compound & symmetry & system & theory & remark & result \\
\hline
zircon-type ZrSiO$_{4}$ & - & missing silicon atom, N↑ − N↓ equivalent to 0 μB at q = -2 and 1 μB at q = -3, higher-lying local minimum at q = -3 & DD-r2SCAN & one charge is never the lowest (negative U) & transition level above valence band (-2/-3) 6.39 eV; transition level below conduction band (-2/-3) 1.29 eV \\
YAG (Y$_{3}$Al$_{5}$O$_{12}$) & No. 230 & gold dopant on an aluminum site, substitutional on Wyckoff letter d (multiplicity 24), surrounded by 4 oxygen atoms averaging 1.77 Å away & r2SCAN with HSE06 band edges & not converged with the cell's size; spin-orbit coupling matters here, and is left out; less sure for a partly filled d or f shell; a charge may not be stable; an unsure finite-size correction; the carriers may be the host's own; the host's gap may be too narrow & transition level above valence band (+3/+2) 0.00 eV; transition level below conduction band (+3/+2) 6.25 eV \\